Formula; Symmetry; Method; Remark; Alloy formation enthalpy from the C2/m parent compounds SrZn₂F₆ and SrZn₂Cl₆ [meV/atom]
monoclinic Zn₂SrCl₅F; Cm, monoclinic; AM05; doubtful: it includes the strain energy of another functional's geometry; 36.48